crystal	method	remark	bond dissociation enthalpy at 298 K [kJ/mol]	reaction entropy at 298 K and 1 bar [J/(mol K)]
the gas-phase reaction Nb(O)H3 → Nb(O)H2 + H	PBE0-D3(BJ)	not checked against measurements	276.3	126